- AlAuMg (Cmcm): r²SCAN density of states within about 0.2 eV of the Fermi level 0.273 states/eV per atom, Drude plasma energy (mean over directions) 6.247 eV, resistivity times mean free path, ρλ (mean over directions) 12.43 10⁻¹⁶ Ω m²
- RhIr2 (Immm): r²SCAN volume 14.1 Å³ per atom